First-principles data

Compound; Symmetry; Case; Functional; Result
InOSr3; Pm-3m; using the Ba3InO cell parameters; PBEsol+SOC; mean density of states in a window of roughly ±0.2 eV centred on E_F 0.860 states/eV per atom
tetragonal Heusler FeRh2Sb; -; -; WC; "mean density of states in a window of roughly ±0.2 eV centred on E_F 0.771 states/eV per atom; average Fermi velocity 3.105 10⁵ m/s; spin polarization ratio near the Fermi energy -53.22 %; maximum local spin moment 2.847 Bohr magnetons"
InNZr2; P63/mmc; uniaxial [0001] strain of +1.5%; LDA; mean density of states in a window of roughly ±0.2 eV centred on E_F 0.401 states/eV per atom
AgCdSr2; Amm2; -; MN15-L; "mean density of states in a window of roughly ±0.2 eV centred on E_F 0.762 states/eV per atom; average Fermi velocity 3.947 10⁵ m/s"
C4V3Zr; Pm-3m; -; optB88-vdW; mean density of states in a window of roughly ±0.2 eV centred on E_F 0.594 states/eV per atom
MoNbZr; Imma; -; HSE06; mean density of states in a window of roughly ±0.2 eV centred on E_F 0.873 states/eV per atom
LaAlGa2; P-3m1; -; HSE06; mean density of states in a window of roughly ±0.2 eV centred on E_F 0.399 states/eV per atom
CoPtSi2; Pmn21; -; HSE06; mean density of states in a window of roughly ±0.2 eV centred on E_F 0.111 states/eV per atom
YRhC2; Amm2; +2% uniaxial strain along [010]; r2SCAN; "mean density of states in a window of roughly ±0.2 eV centred on E_F 0.188 states/eV per atom; average Fermi velocity 3.754 10⁵ m/s; energy difference ΔE with respect to the unstrained lattice 3.431 meV atom⁻¹; applied uniaxial stress (σ > 0 for tension) 4.115 GPa"
VHfS4; P-6m2; on the lattice of WHfS4; MS-B86bl; "mean density of states in a window of roughly ±0.2 eV centred on E_F 0.096 states/eV per atom; spin polarization ratio near the Fermi energy 49.30 %; maximum local spin moment 1.092 Bohr magnetons"
MoP3TaW; R3; -; vdW-DF-cx; mean density of states in a window of roughly ±0.2 eV centred on E_F 0.494 states/eV per atom
AlGaHf4N2; P-6m2; using the Ti4GaAlN2 cell parameters; HSE06; mean density of states in a window of roughly ±0.2 eV centred on E_F 0.261 states/eV per atom
3R-niobium disulfide; -; under +4.5% shear between [11-20] and [0001]; LDA; "mean density of states in a window of roughly ±0.2 eV centred on E_F 0.940 states/eV per atom; average Fermi velocity 2.307 10⁵ m/s"
MoTaSe4; P-6m2; on the lattice of MoVSe4; vdW-DF-C09; mean density of states in a window of roughly ±0.2 eV centred on E_F 0.451 states/eV per atom
Ag4GeZn2; Cmmm; -; r2SCAN+SOC; mean density of states in a window of roughly ±0.2 eV centred on E_F 0.162 states/eV per atom
Ni3Sn4; C2/m; pressurized to 20 GPa; LDA; mean density of states in a window of roughly ±0.2 eV centred on E_F 0.335 states/eV per atom
RuAl (ruthenium aluminide); P2/m; -; HSE06; mean density of states in a window of roughly ±0.2 eV centred on E_F 0.317 states/eV per atom
CHf2N3Ti2; Pmmm; -; AM05; mean density of states in a window of roughly ±0.2 eV centred on E_F 0.337 states/eV per atom
Al3GaHf2; R-3m; -; PBEsol; "mean density of states in a window of roughly ±0.2 eV centred on E_F 0.347 states/eV per atom; isotropic shear modulus μ (Hill approximation) 95.65 GPa; Hill-averaged Young's modulus 228.8 GPa; elastic stiffness c11 251.1 GPa; elastic stiffness c12 61.05 GPa; elastic stiffness c13 63.34 GPa"
SrPdZn3; I4mm; -; PBEsol; "mean density of states in a window of roughly ±0.2 eV centred on E_F 0.445 states/eV per atom; isotropic shear modulus μ (Hill approximation) 15.65 GPa; Hill-averaged Young's modulus 43.47 GPa; elastic stiffness c11 85.68 GPa; elastic stiffness c12 42.07 GPa; elastic stiffness c13 65.17 GPa"
Ir5RhSi4; C2/m; under biaxial strain of +3.6% in the (001) plane; optB88-vdW; mean density of states in a window of roughly ±0.2 eV centred on E_F 0.242 states/eV per atom
Al4Ti2Y; I4/mmm; -; LDA (VWN); mean density of states in a window of roughly ±0.2 eV centred on E_F 1.054 states/eV per atom
CsCl-type InLa; Pm-3m; -; WC; "mean density of states in a window of roughly ±0.2 eV centred on E_F 0.581 states/eV per atom; average Fermi velocity 3.335 10⁵ m/s"
MgScCu3Ag; R3m; -; optB86b-vdW; mean density of states in a window of roughly ±0.2 eV centred on E_F 0.541 states/eV per atom